Simulation summary

formula	method	remark	log10 of the upper-bound first-order rate constant (s⁻¹) in the high-pressure limit at 200 °C	log10 of the upper-bound first-order rate constant (s⁻¹) in the high-pressure limit at 300 °C	log10 of the upper-bound first-order rate constant (s⁻¹) in the high-pressure limit at 400 °C
gas-phase reaction MnF → Mn + F	a collision-limit estimate on r2SCAN-D4//PBE0-D3(BJ)	not checked against measurements	-40.7	-31.0	-24.2